{"compound": "AgBi2F8", "space_group": "C2/m", "method": "r2SCAN", "lattice parameter a [Å]": 14.72, "b-axis lattice constant [Å]": 3.637, "unit cell dimension c [Å]": 5.817}
{"compound": "alpha-Ga4GeO8", "space_group": "C2/m, monoclinic", "system": "sulfur replacing oxygen (S_{O}) (next to 2 Ga and 1 Ge), with 6.25% sulfur", "method": "HSE06", "lattice parameter a [Å]": 12.45, "b-axis lattice constant [Å]": 3.038, "unit cell dimension c [Å]": 9.336, "average of the 3 shortest interatomic distances from the doping site [Å]": 2.236, "relative change in volume per atom [%]": 5.119}
{"compound": "TiNiGe2", "space_group": "P4/nmm, tetragonal", "method": "r2SCAN", "lattice parameter a [Å]": 3.691, "unit cell dimension c [Å]": 8.496, "D_calc [g cm⁻³]": 7.224, "mean nearest-neighbour distance [Å]": 2.512, "smallest interatomic separation [Å]": 2.366}
{"compound": "Ta2Se", "space_group": "P4/nmm, tetragonal", "system": "chlorine replacing selenium (Cl_{Se}), 1 out of 8", "method": "r²SCAN+D3(BJ)", "lattice parameter a [Å]": 3.364, "unit cell dimension c [Å]": 9.938, "average of the 5 shortest interatomic distances from the doping site [Å]": 2.704, "relative change in volume per atom [%]": 0.038}